gas-phase reaction GeBr4 + H2S → GeBr3(SH) + HBr
functional: r2SCAN-D4//PBE0-D3(BJ)
remark: not checked against measurements
reaction enthalpy at 298 K: 22.9 kJ/mol

gas-phase reaction CH2C(OH)CHCO → CH2C(O)CHCO + H
functional: rev-vdW-DF2//PBE0-D3(BJ)
remark: not checked against measurements
reaction enthalpy at 298 K: 332.5 kJ/mol